crystal  symmetry  functional  remark  Zr3TaC–Ge3TaC mixing energy (Pm-3m endmembers as reference) [meV per atom]
C2GeTa2Zr5  I4/mmm  PET-MAD-S 1.6 (machine-learned potential)  doubtful: the cell and its end members may not have kept one structure  -101.5